Computed values

[rev-vdW-DF2] CH3CH(CH3)OH* → CH3CH(CH2)OH* + H* on Mo(110) already carrying 4.5 × 10¹⁴ N(CH3)2/cm², 1.12 nm² cell (remark: this method missed its lab check on clean surfaces' barriers; the layer rearranges into a higher form than its reference, and a lower one may exist; it binds differently on the clean surface): transition-state destabilisation relative to the clean surface, both energies referenced to the gas (positive = less stable) = 1.01 eV
[RPBE//rev-vdW-DF2] SiH2I2 on nickel-terminated δ-Ni2Si(100) (axes b < a < c) with a pre-existing iodine coverage of 5.7 atoms per nm², 1.05 nm² cell (remark: the same calculation in rev-vdW-DF2 missed its lab check on clean surfaces; an adsorbed state may be short-lived; an adsorbate has partly split; it may split as it lands): coverage-induced change in adsorption energy from the clean surface (positive if weaker) = 2.21 eV